First-principles data

r2SCAN+rVV10 predicts that NaNSe3 (R-3c) has a density of electronic states g(E) within roughly 0.2 eV on either side of the Fermi level of 0.706 states/eV per atom. DFT-HSE06 predicts that HgCd$_{3}$Te$_{4}$ (#160) (+1.5% uniaxial strain along [1-100]) has a cell parameter a of 4.687 Å, a unit-cell edge length c of 45.30 Å, a volumetric mass density of 6.125 g/cm3, an average nearest-neighbour interatomic distance of 2.845 Å, a d$_{min}$(Te–first shell) of 2.844 Å and a d$_{max}$ from Te to its first coordination shell of 2.854 Å. DFT-HSE06 predicts that MgCa$_{3}$ (#187) (remark: doubtful) has an average electron speed at the Fermi level of 4.436 10⁵ m/s. DFT-PBEsol gives NbNS (#71) (remark: without LO-TO splitting) a highest-frequency Γ mode without LO–TO splitting of 949 1/cm. DFT-PBEsol gives CaRuPtSi2 (I-4m2) a bulk modulus B of 142 GPa. optB86b-vdW gives HgCuTi$_{2}$ (#123) a computed band-gap energy of 0.00 eV. DFT-r2SCAN predicts that Zn$_{4}$BeTe$_{5}$ (#119) (remark: without LO-TO splitting) has a highest-frequency Γ mode without LO–TO splitting of 454 1/cm. DFT-HSE06 predicts that GaAgCl$_{3}$Br (#1) (-1% uniaxial strain along [100]) has a computed lowest direct band-gap energy E$_{dir}$ of 4.729 eV. DFT-r2SCAN predicts that Hf3RuN4 (Cmmm) (on the lattice of Hf3TiN4) has an average nearest-neighbour interatomic distance of 2.215 Å and an average nearest-neighbor distance at the 6-coordinate Ru site of 2.269 Å. PET-OMat-S (machine-learned potential) gives AlPt$_{2}$Ti$_{2}$Sb (#122) a polycrystalline shear modulus in the Voigt-Reuss-Hill approximation of 60.08 GPa, a VRH-averaged elastic modulus E of 157.2 GPa, an elastic stiffness constant C$_{11}$ of 200.2 GPa, an elastic stiffness constant C$_{12}$ of 107.7 GPa, an elastic stiffness constant C$_{13}$ of 104.6 GPa and an elastic stiffness constant C$_{33}$ of 196.6 GPa. r2SCAN+D3(BJ) predicts that Zr$_{2}$TiS$_{2}$Se$_{4}$ (#12) (+0.75% biaxial strain in the (010) plane) has a lowest zone-centre optic mode frequency (negative when imaginary) of 20.18 1/cm. PET-MAD-S 1.6+D3(BJ) (machine-learned potential) predicts that In4TeSeS2 (R3m) has an elastic stiffness constant C$_{44}$ of 10.38 GPa and a ν$_{VRH}$ of 0.277.